First-principles data

Q: What does HSE06 hybrid DFT give for Zn5(NO3)2(OH)8·2H2O in C2/m?
A: The calculated direct gap Eg^dir is 4.85 eV.

Q: What does perturbation theory (r2SCAN) give for CdZnSb3As in P41 (temperature: 600, bands: hse06, carriers: electrons, doping: 19)?
A: The high-frequency dielectric constant used as input to AMSET is 12.8.

Task: estimate the HSE06 hybrid DFT result for tetragonal CaLa2Al2O7 in #139.
Answer: calculated band gap 4.30 eV

Q: What does GGA-PBEsol give for tetragonal Sr5Rh2Pd2Ge4H5F in #119?
A: The volumetric mass density is 5.82 g/cc and the total DOS at the Fermi energy is 0.20 per eV per atom.

Task: estimate the r2SCAN meta-GGA result for Ni2Pd5 in I4/mmm.
Answer: maximum magnetic moment on an individual atom 0.91 μB, volume magnetization μ0M 0.39 T, absolute DOS spin polarization at EF 64 % and energy of the lowest non-ferromagnetic order relative to the ferromagnetic state 11 meV per magnetic atom

Q: What does HSE06 with independent particles, at long wavelengths give for monoclinic Zn4Al4Sb3AsTe4 in #6 (wavelength: 248)?
A: The n(0) (HSE06, IPA) is 2.84 and the static birefringence Δn (HSE06, IPA) is 0.017.

Task: estimate the r2SCAN meta-GGA result for cubic ErNbRuOs in #216.
Answer: volume 17.1 Å³ per atom

Task: estimate the r2SCAN meta-GGA result for Sc2ZrRu3 in Cmmm.
Answer: formation energy -0.67 eV atom⁻¹